Simulation summary

Mn2SiB2 [Cmmm] was studied in DFT (r2SCAN), where its mean Bader basin volume (Mn) equals 9.1 Å³, its mean Bader basin volume (Si) equals 11.0 Å³ and its mean Bader basin volume (B) equals 8.1 Å³.